compound  case  theory  remark  C_Q (e²qQ/h) of ¹⁷O [MHz]
InGaZnO4 with an amorphous structure  O atom (bonded to 1 Ga and 2 Zn; 2.39 Å from the defect) at an O vacancy (charge 0; the missing O was bonded to 2 Ga and 2 Zn; nearest metals Ga at 1.4 Å, Zn at 1.6 Å, Zn at 2.3 Å, Ga at 2.4 Å and Zn at 3.5 Å)  HSE06 on r2SCAN geometries  such values missed their lab check; a learned potential made the glass; the sign means little, as η is near 1  4.18